First-principles data

RPBE run on Cu2Al3 [P-3m1], off-center Cl on Al's site, the 2d Al site (remark: not checked against measurements; a lower pair with a displaced host atom isn't counted; only metastable, as the same atoms are lower as a pair) finished: formation energy above that of the most favorable Cl site, at the Cu-rich extreme where the formation energy of a native defect falls to zero = 0.11 eV